Crystal & System & Functional & Remark & Zinc-67 quadrupolar coupling C_Q [MHz] & Quadrupole asymmetry parameter η \\
\hline
InGaZnO$_{4}$ in a low-density amorphous state at 4.75 g/cm³ & Zn atom (bonded to 4 O at 1.92 to 2.02 Å), undefected host, quenched structure no. 3 & r²SCAN & such values missed their lab check; a learned potential made the glass & -20.5 & 0.74 \\